Calculated properties

When Ca2Pt3Si (R-3m) is calculated with vdW-DF2, the energy of formation is -1.05 eV/atom.

We ran GGA-PBEsol on Ni4Ca2B4ON (Cmmm, #65) and found that its energy of formation is -0.87 eV/atom.

We ran SCAN+rVV10 on AlPbP (P3m1) and found that its energy of formation is -0.26 eV/atom.

When MgCu2SiSeTe3 (Cm) is calculated with PET-MAD-S 1.6+D3(BJ) (machine-learned potential), the energy of formation is -0.40 eV/atom.

When MgLa3N (P4/mmm, #123) is calculated with DFT-LDA, the energy of formation is -0.69 eV/atom.

We ran rVV10 on HfZr2S3Se3 (P3m1) and found that its energy of formation is -1.50 eV/atom.

We ran HSE on CuNiTe (F-43m, #216) (remark: doubtful: it includes the strain energy of another functional's geometry) and found that its energy of formation is -0.18 eV/atom.

We ran mBEEF on Ca2NaPO (P4/mmm, #123) and found that its energy of formation is -1.78 eV/atom.

When Li2K2SeTe (P4mm, #99) is calculated with PET-OMAD-S (machine-learned potential), the energy of formation is -1.14 eV/atom.

When La4SeS3Cl4 (Pm) is calculated with r²SCAN, the energy of formation is -2.60 eV/atom.

When PtTiSe4 (P-3m1, #164) is calculated with optB88-vdW, the energy of formation is -0.77 eV/atom.

We ran optPBE-vdW on HfZn6O8 (Fm-3m, #225) and found that its energy of formation is -1.83 eV/atom.

When AlPtNb (F-43m, #216) is calculated with r²SCAN, the energy of formation is -0.81 eV/atom.

When Mg2Cd2HgSe5 (Imm2) is calculated with vdW-DF3-opt2, the energy of formation is -0.76 eV/atom.

When Hf4PdCu (P4/mmm) is calculated with r²SCAN, the energy of formation is -0.33 eV/atom.

When Sn5PbSe6 (C2/m, #12) is calculated with DFT-LDA (remark: doubtful: it includes the strain energy of another functional's geometry), the energy of formation is -0.43 eV/atom.

When TaRuNi4 (F-43m) is calculated with MACE-MPA-0 (machine-learned potential), the energy of formation is -0.19 eV/atom.

When NiCoB2 (Amm2, #38) is calculated with optB88-vdW, the energy of formation is -0.27 eV/atom.

We ran PET-MAD-S 1.6 (machine-learned potential) on ZrZn2Ge (P4/mmm) and found that its energy of formation is -0.47 eV/atom.

When SnPb2Cd2S5 (R3m, #160) is calculated with GGA-PBEsol, the energy of formation is -0.53 eV/atom.

We ran DFT-LDA on Ir2RuW (I-4m2, #119) (remark: doubtful: it includes the strain energy of another functional's geometry) and found that its energy of formation is -0.18 eV/atom.

We ran PET-OMat-S (machine-learned potential) on MoNb2W6Ta3 (Immm, #71) and found that its energy of formation is -0.07 eV/atom.

When HfCu3Se4 (P-43m) is calculated with AM05, the energy of formation is -0.52 eV/atom.

When W2NbTa (Fm-3m, #225) is calculated with DFT-LDA, the energy of formation is -0.08 eV/atom.

We ran PET-OMat-S (machine-learned potential) on Zn2CdMgSe4 (Pmm2, #25) and found that its energy of formation is -0.81 eV/atom.

We ran PET-OMat-S+D3(BJ) (machine-learned potential) on In2AlGaSSe3 (Cm) and found that its energy of formation is -0.59 eV/atom.

When Al2In4NAs5 (Pm, #6) is calculated with r²SCAN, the energy of formation is -0.33 eV/atom.

We ran r²SCAN on SnCaBa (Pnma, #62) and found that its energy of formation is -0.83 eV/atom.

We ran MACE-MPA-0 (machine-learned potential) on ReTa4 (R-3m, #166) and found that its energy of formation is -0.21 eV/atom.

We ran PET-OMAD-S (machine-learned potential) on Pb5C4Ge (Cm, #8) and found that its energy of formation is 1.30 eV/atom.

We ran OFR2 on V2MoTa3C6 (P4mm, #99) and found that its energy of formation is -0.51 eV/atom.

We ran DFT-LDA on Pd3Zr2Si (R-3m, #166) (remark: doubtful: it includes the strain energy of another functional's geometry) and found that its energy of formation is -0.71 eV/atom.